Simulation summary

glassy InGaZnO4, In atom (with a share of the trapped electrons; neighbours O at 2.13, 2.16 and 2.18 Å; nearest metal In at 2.80 Å; 3.43 Å from the defect) at interstitial H (charge -1; as a hydroxyl; nearest metals Zn at 2.2 Å, Ga at 2.4 Å, Ga at 2.6 Å, In at 2.7 Å and Ga at 3.1 Å) by HSE06 on r2SCAN geometries (remark: such values missed their lab check, which had only other elements; a learned potential made the glass; the structure isn't a minimum in HSE06; metals trap two of the electrons, and in HSE06 such forms are almost never as stable as charge +1; includes a lasting rearrangement of the glass) -> ¹¹⁵In nuclear quadrupole coupling constant (C_Q) -280 MHz, EFG asymmetry parameter η 0.81